First-principles data

The point defect V(La)× in Au₂LaZn₂ in No. 139 (25-atom supercell, referenced to the pure elements) was studied in r2SCAN-L (remark: doubtful: it includes the strain energy of another functional's geometry), where its defect formation enthalpy ΔHf equals 3.3 eV. Within SevenNet-l3i5 (machine-learned potential), the point defect V(Cl)× in Cl₂KTl in No. 123 (32-atom supercell, referenced to the pure elements) is found to have a defect formation enthalpy ΔHf of 2.0 eV. Within DFT-LDA, a neutral Pd-on-Te antisite in SrPdTe in P63/mmc (24-atom cell, from the pure elements) (remark: doubtful: it includes the strain energy of another functional's geometry) is found to have a defect formation enthalpy ΔHf of 2.8 eV. The point defect V(O)× (site 1 of 3) in GaO₃Y in No. 15 (40-atom supercell, referenced to the pure elements) was studied in GGA-PBEsol, where its defect formation enthalpy ΔHf equals 5.0 eV. The point defect V(Al)× (site 3 of 4) in Al₉CuMo₂ in No. 149 (36-atom supercell, referenced to the pure elements) was studied in r2SCAN meta-GGA, where its defect formation enthalpy ΔHf equals 2.1 eV. The point defect Oᵢ× in BGa₃In₄P₈ in No. 3 (32-atom supercell, referenced to the pure elements) was studied in GGA-PBEsol, where its defect formation enthalpy ΔHf equals -2.2 eV. The point defect V(H)× (site 1 of 3) in H₃KO₂ in No. 14 (24-atom supercell, referenced to the pure elements) was studied in DFT-LDA (remark: doubtful: it includes the strain energy of another functional's geometry), where its defect formation enthalpy ΔHf equals 3.5 eV. Within vdW-DF3-opt2, the point defect Cuᵢ× in Cu₃Ga₄InY₂ in No. 115 (30-atom supercell, referenced to the pure elements) (remark: doubtful: it includes the strain energy of another functional's geometry) is found to have a defect formation enthalpy ΔHf of 1.1 eV. Within N12, a neutral C interstitial in YNiP in P63/mmc (36-atom cell, from the pure elements) (remark: doubtful: it includes the strain energy of another functional's geometry) is found to have a defect formation enthalpy ΔHf of 2.1 eV. Within DFT-LDA, the point defect V(Zn)× (14-fold site) in Cu₂TaZn₃ in No. 123 (24-atom supercell, referenced to the pure elements) (remark: doubtful: it includes the strain energy of another functional's geometry) is found to have a defect formation enthalpy ΔHf of 2.3 eV. Within SevenNet-0 (machine-learned potential), the point defect Zr(Ni)× (6-fold site) in B₂LaNi₈Zr in No. 191 (36-atom supercell, referenced to the pure elements) is found to have a defect formation enthalpy ΔHf of 0.4 eV. The point defect V(I)× (next to 2 Ag) in AgBaI₃ in No. 12 (30-atom supercell, referenced to the pure elements) was studied in SOGGA (remark: doubtful: it includes the strain energy of another functional's geometry), where its defect formation enthalpy ΔHf equals 3.3 eV. Within GGA-PBEsol, the point defect V(Ti)× (site 1 of 2) in HfN₆Ti₃Zr₂ in No. 10 (24-atom supercell, referenced to the pure elements) is found to have a defect formation enthalpy ΔHf of 2.8 eV. The point defect V(Mg)× in half-Heusler MgPtSn (24-atom supercell, referenced to the pure elements) was studied in PET-OMat-S (machine-learned potential), where its defect formation enthalpy ΔHf equals 2.0 eV. Within GGA-PBEsol, the point defect V(Ge)× (next to 4 Ni, 1 Pd and 4 Rh) in Ge₂Ni₂PdRh in No. 99 (24-atom supercell, referenced to the pure elements) is found to have a defect formation enthalpy ΔHf of 3.8 eV. Within HSE06 hybrid DFT, the point defect Baᵢ× in Ba₂Ga₃Si in No. 187 (24-atom supercell, referenced to the pure elements) (remark: doubtful: it includes the strain energy of another functional's geometry) is found to have a defect formation enthalpy ΔHf of 2.7 eV. A neutral As vacancy (site 7 of 8) in In4Ga3AlAs8 in Pm (32-atom cell, from the pure elements) was studied in r2SCAN+SOC (remark: doubtful: it includes the strain energy of another functional's geometry), where its defect formation enthalpy ΔHf equals 3.0 eV. A neutral Y-on-Ra antisite in Ra2YOsO6 in I4/mmm (40-atom cell, from the pure elements) was studied in r2SCAN meta-GGA (remark: not the ground state), where its defect formation enthalpy ΔHf equals 0.8 eV. The point defect V(P)× in CaPPt in No. 164 (54-atom supercell, referenced to the pure elements) was studied in r2SCAN+SOC (remark: doubtful: it includes the strain energy of another functional's geometry), where its defect formation enthalpy ΔHf equals 3.5 eV. Within PET-MAD-S 1.6 (machine-learned potential), the point defect V(Sc)× in C₄Sc₂Ta₃ in No. 12 (27-atom supercell, referenced to the pure elements) is found to have a defect formation enthalpy ΔHf of 5.3 eV. Within TM, the point defect V(Pd)× (site 3 of 3) in InPd₅Sc₆ in No. 12 (24-atom supercell, referenced to the pure elements) (remark: doubtful: it includes the strain energy of another functional's geometry) is found to have a defect formation enthalpy ΔHf of 2.3 eV. The point defect V(Ti)× (site 2 of 3) in CoMn₄Ti₅ in No. 123 (40-atom supercell, referenced to the pure elements) was studied in MACE-MPA-0 (machine-learned potential), where its defect formation enthalpy ΔHf equals 3.7 eV. The point defect V(Cu)× (site 1 of 2) in Ag₃AlCu₂ in No. 156 (24-atom supercell, referenced to the pure elements) was studied in r2SCAN meta-GGA (remark: doubtful), where its defect formation enthalpy ΔHf equals 0.9 eV. The point defect V(Si)× (site 1 of 5) in C₂Ge₆Si₅Sn₃ in No. 1 (32-atom supercell, referenced to the pure elements) was studied in r2SCAN meta-GGA, where its defect formation enthalpy ΔHf equals 0.7 eV.